{"compound": "LaBrI2", "system": "sheet", "method": "HSE", "E_vac − E_VBM [eV]": 6.91}
{"compound": "ScCuOS", "space_group": "R-3m", "system": "(11-20) surface, 3.6 Å film", "method": "HISS", "E_vac − E_VBM [eV]": 5.97}
{"compound": "C3NH5Br", "system": "I_{Br} center in a sheet, 25% I substitution", "method": "TASK", "remark": "doubtful", "E_vac − E_VBM [eV]": 6.84}
{"compound": "CdGaSbSe", "space_group": "R3m", "system": "(11-20) surface, 6.5 Å film", "method": "r²SCAN", "E_vac − E_VBM [eV]": 5.35}
{"compound": "monoclinic Mo2Nb2S3Se5", "space_group": "Cm, monoclinic", "system": "sheet, N = 2 layers", "method": "MS-B86bl", "remark": "doubtful", "E_vac − E_VBM [eV]": 5.60}
{"compound": "monoclinic PtSn2Se6", "space_group": "C2/m, monoclinic", "system": "sheet, thickness 1 layer", "method": "HISS+SOC", "remark": "doubtful: this k-mesh is coarse for a metal", "E_vac − E_VBM [eV]": 6.51}
{"compound": "triclinic SnCsS3", "space_group": "P-1, triclinic", "system": "(110) face, 10.8 Å thin film", "method": "r²SCAN", "E_vac − E_VBM [eV]": 5.43}
{"compound": "calcium hydride iodide", "system": "sheet", "method": "GGA-PBEsol", "E_vac − E_VBM [eV]": 6.50}